First-principles data

r²SCAN predicts that orthorhombic ZrGeTe<sub>3</sub> (No. 62) has a crystal density of 5.40 g/cm^3, a formation energy with respect to competing phases of 43 meV atom⁻¹ and a cohesive energy (E<sub>coh</sub>) of 3.91 eV/atom.

r²SCAN gives triclinic IrZn<sub>7</sub>Ge<sub>8</sub>As<sub>12</sub>P<sub>4</sub> (No. 1) an incompressibility of 72 GPa.